Simulation summary

Nb3Sb (Pm-3n) by r²SCAN → lattice constant a 5.281 Å; vs experiment: a = 5.26 Å (A15)
GaN (wurtzite), Mg content 8.33% and Ge content 8.33% of cation sites, zero stress, one Ga40Mg4Ge4N48 special quasirandom structure (SQS) by r²SCAN+rVV10 (remark: not checked against measurements) → lattice constant a 3.186 Å, lattice constant c 5.183 Å
Ruddlesden-Popper Sr4Ti3O10, (001) film at +0.5% biaxial strain, space group Cmce, the ideal Ruddlesden-Popper cell's axes a ≤ b by LDA (remark: not checked against measurements; its symmetry isn't settled) → lattice constant a 3.868 Å, lattice constant b 3.868 Å, lattice constant c 27.675 Å, volume per formula unit 207.06 Å³, mean bond angle at the anions that join octahedra 176.6 degrees
GaN (wurtzite), Zn content 8.33% and Ti content 8.33% of cation sites, zero stress, one Ga40Zn4Ti4N48 special quasirandom structure (SQS) by r²SCAN (remark: not checked against measurements) → lattice constant a 3.203 Å, lattice constant c 5.185 Å
Ir (Fm-3m, #225), at a constant hydrostatic pressure of 4 GPa by r²SCAN → lattice constant a 3.830 Å
wurtzite AlN with Ca on 8.33% of the cation sites and Si on 8.33% of the cation sites, (0001) film at +1% biaxial strain, one quasi-random Al40Ca4Si4N48 cell by r²SCAN (remark: not checked against measurements) → lattice constant a 3.176 Å, lattice constant c 5.008 Å
Pca2₁ ZrO2 with 12.5% Y on cation sites and compensating vacancies on 3.12% of O sites, dopants filling adjacent cation planes perpendicular to the b axis in turn, fully relaxed Zr28Y4O62 supercell by LDA (remark: the polar phase is strongly distorted) → lattice constant a 5.182 Å, lattice constant b 5.077 Å, lattice constant c 5.072 Å
zinc blende AlN co-doped with 12.5% Zn and 12.5% Hf on the cation sites, zero stress, one Al36Zn6Hf6N48 special quasirandom structure (SQS) by r²SCAN (remark: not checked against measurements) → lattice constant a 4.469 Å